| Compound | System | Functional | Remark | Result |
|---|---|---|---|---|
| C2 adsorbed on Si-terminated MnP-type RhSi(011) (axes b < a < c) | - | rev-vdW-DF2 | - | nearest surface Si distance from adsorbate C 1.79 Å; nearest surface Rh distance from adsorbate C 2.28 Å; d(C–C) in the adsorbate 1.30 Å |
| dried a-SiO2 with strained, exposed Si atoms and 1.4 free OH groups per nm² | N atom (bonded to H, C and N) of intact adsorbed 1,2,4-triazole, adsorbate coverage of 0.69 per nm² | HSE06 ΔSCF on r2SCAN+rVV10 geometries | its lab check passed, but had no case like this; one small patch, and a learned potential made the glass; the surface is metastable, as it has a lower form; less sure, as electrons probably drifted into a level that the hole pulls down | N 1s BE (vs. E_vac of the adsorbate-free surface, one-point calibration to experiment) 409.21 eV |
| polar orthorhombic ZrO2 | W_Zr | r2SCAN meta-GGA | the spin is unsure | number of unpaired spins in charge state +2 0.0; number of unpaired spins in charge state +1 1; number of unpaired spins in charge state 0 2; number of unpaired spins in charge state -1 3; number of unpaired spins in charge state -3 1; number of unpaired spins in charge state -4 0.0 |
| reaction Ru(cod)(CO)3(g) + 11 O2(g) → Ru(s) + 8 CO2(g) + 3 CO(g) + 6 H2O(g) | cod: 1,5-cyclooctadiene | CCSD(T) with measured sublimation enthalpies | - | heat of reaction at 298 K (ΔH) -47.55 eV |